First-principles data

crystal  system  method  remark  average M–N_3c bond length on the negative polar face [Å]  average net Bader charge of N with 3 cation neighbors at the P− surface [e]  mean bond distance to the cations for 3-coordinate NH on the negatively polarised face [Å]  mean Bader charge on NH bonded to 3 cations at the negative polar face [e]
free-standing wurtzite (P6_3mc) AlN(0001) slab with 6 cation layers  (2×2) surface cell, NH2⁻ on the positive face and H⁺ on the negative face, 1 of each added per 33 Å²  r2SCAN+rVV10  not checked against measurements; without spin, though a triplet is lower in r2SCAN+rVV10; it may have no barrier to the lower form; only metastable  1.81  -2.16  1.89  -1.63